Computed values

[RPBE] the Al vacancy on Al/Sc-terminated L12 Al3Sc(111), ideal cut (remark: not checked against measurements): effective formation energy E_f,eff at T = 300 °C, referenced to the stoichiometric bulk = 0.97 eV
[scalar-relativistic r²SCAN] two-atom system of uncharged Ga and Sr in free space, Φ = V/V_C, with V_C the bare-nucleus Coulomb repulsion, lowest electronic state found (remark: not checked against measurements): screening function at r = 0.6 Å = 0.0374, screening function at r = 0.7 Å = 0.0241, screening function at r = 0.8 Å = 0.0161, screening function at r = 0.9 Å = 0.0113, screening function at r = 1 Å = 0.00815, screening function at r = 1.1 Å = 0.00597
[r²SCAN on r²SCAN+rVV10 geometries] a-Si3N4 surface at coverages of 4.3 nm⁻² for NH2 and 4.3 nm⁻² for NH, C atom (bonded to 3 H and C; one of 3 alike) of intact adsorbed AlEt3, coverage = 0.86/nm2 (remark: one small patch, and a learned potential made the glass; the surface is metastable, as it has a lower form): net Bader charge of the carbon atom in the ground state = 0.00 e, Bader charge on core-ionised C, counting the hole's positive charge = -1.08 e, increase in the adsorbate's Bader electron population with the core hole (an overestimate of the charge transfer) = 0.07, initial-state C 1s CLS range over like atoms (max − min) = 0.28 eV
[scalar-relativistic LDA] an isolated pair of neutral Ti and W atoms, lowest electronic state found, head-on collision, by centre-of-mass energy (remark: not checked against measurements; lacks spin-orbit coupling, which matters here): minimum interatomic separation R_min in a collision at 1 eV = 1.524 Å, minimum interatomic separation R_min in a collision at 3 eV = 1.484 Å, minimum interatomic separation R_min in a collision at 10 eV = 1.385 Å, minimum interatomic separation R_min in a collision at 30 eV = 1.242 Å, minimum interatomic separation R_min in a collision at 100 eV = 1.034 Å
[transition-state theory on optB88-vdW//r²SCAN+rVV10] clean (110) facet of Mo, reaction MoCp2H2 → MoH(C5H5)2* + H* (MoCp2H2 = bis(cyclopentadienyl)dihydridomolybdenum) at a full inhibitor layer of bis(dimethylamino)dimethylsilane (bound by SiMe2(NMe2)2 → SiC6H17N2* + ½ H2; 2.0 per nm²), less one molecule per cell,, 1.54 nm² supercell, gas pressure 10 Pa (remark: not checked against measurements; with estimated vibrations): log10 of the net rate per site in s⁻¹ at 150 °C, ignoring competing reactions = 4.2, log10 of the net rate per site in s⁻¹ at 250 °C, ignoring competing reactions = 4.2, log10 of the net rate per site in s⁻¹ at 350 °C, ignoring competing reactions = 4.1
[r²SCAN + transition-state theory with r²SCAN vibrations] AlZr3 [Pm-3m], Al-rich by 0.2 at.% (remark: this method missed its lab check on diffusion in compounds; leaves out a mechanism that could be faster; a lower path may exist): Arrhenius activation energy of the Zr net-transport diffusion coefficient (not the tracer one) at 300 °C = 2.97 eV, log₁₀ of the Zr diffusivity for net mass transport (not the tracer diffusivity) in cm²/s at 100 °C = -41.6, log₁₀ of the Zr diffusivity for net mass transport (not the tracer diffusivity) in cm²/s at 300 °C = -27.7, log₁₀ of the Zr diffusivity for net mass transport (not the tracer diffusivity) in cm²/s at 400 °C = -23.8, D_0 of Zr for net transport (not tracer diffusion) = 0.03 cm²/s, activation volume ΔV* of the net-transport diffusion coefficient of Zr (not the tracer coefficient) = 0.63 atomic volumes
[HSE06 on r²SCAN geometries] In-Ga-O in the amorphous phase (In:Ga at. ratio 1:1), O atom (bonded to 1 In and 2 Ga; 2.51 Å from the defect) (the higher in coupling of 2 such) at interstitial H (charge -1; as H on metal; nearest metals Ga at 1.6 Å, In at 1.9 Å, Ga at 2.7 Å, In at 2.9 Å and Ga at 3.0 Å) (remark: such values missed their lab check; a learned potential made the glass; usually not the lowest form at this charge): C_Q (e²qQ/h) of ¹⁷O = 5.65 MHz
[harmonic transition-state theory on rev-vdW-DF2] scission of surface-bound Al(CH3)3 into surface-bound Al(CH3)2 and CH3 on Ru(0001) predosed with Al to 13.8 atoms/nm², periodic surface cell of 1.02 square nanometres (remark: this method missed its lab check on clean surfaces' barriers; an adsorbed state may be short-lived; the surface itself rearranges; may be too fast, as any rise to the separated fragments isn't counted): decadic logarithm of the forward rate coefficient in s⁻¹ at 200 °C = 11.8, decadic logarithm of the forward rate coefficient in s⁻¹ at 300 °C = 12.1, decadic logarithm of the forward rate coefficient in s⁻¹ at 400 °C = 12.2
[r2SCAN] amorphous In-Zn oxide (In:Zn = 1:3), O atom (bonded to 2 In and 2 Zn; 3.50 Å from the defect) at an O vacancy (charge +2; the missing O was bonded to 1 In and 3 Zn; nearest metals Zn at 2.1 Å, In at 2.2 Å, Zn at 2.3 Å, Zn at 2.4 Å and In at 3.4 Å) (remark: such values missed their lab check; a learned potential made the glass; includes a lasting rearrangement of the glass): C_Q (e²qQ/h) of ¹⁷O = -2.35 MHz, electric-field-gradient (EFG) asymmetry η = 0.83
[r2SCAN] coincidence interface of Al-terminated θ-CuAl2(001) with N-terminated WC-type TaN(0001), coincidence-site match of 3:15 surface cells, θ = 15°, TaN strain 0.1%, -3.7% (remark: this method missed its lab check; an idealized interface; the partner is strained, as a thick film wouldn't be; a lower structure may exist; the parted face is only metastable): adhesion work = 4.92 J m-2, interfacial work of separation, each face keeping its own interfacial atoms = 5.45 J m-2
[transition-state theory on PBE0-D3(BJ)] the gas-phase reaction InMe2Cl + H2O → InMeCl(OH) + CH4 (remark: not checked against measurements; the barrier from the reactants' complex may be much higher): lg(k′/s⁻¹) at 200 °C and 100 Pa coreactant partial pressure, pseudo-first-order = -3.0, lg(k′/s⁻¹) at 300 °C and 100 Pa coreactant partial pressure, pseudo-first-order = -2.0, lg(k′/s⁻¹) at 400 °C and 100 Pa coreactant partial pressure, pseudo-first-order = -1.2
[transition-state theory with Eckart tunneling on PW6B95-D3(BJ)//ωB97X-D3(BJ)] the gas-phase oxidative addition IrCl(CO)3 + HCl → IrHCl2(CO)3 (remark: the same calculation in ωB97M-V missed its lab check on rates; may be far slower at low pressure): log10 of the high-pressure-limit rate constant (cm³ molecule⁻¹ s⁻¹) at 100 °C = -26.2, log10 of the high-pressure-limit rate constant (cm³ molecule⁻¹ s⁻¹) at 200 °C = -23.5, log10 of the high-pressure-limit rate constant (cm³ molecule⁻¹ s⁻¹) at 300 °C = -21.7, log10 of the high-pressure-limit rate constant (cm³ molecule⁻¹ s⁻¹) at 400 °C = -20.4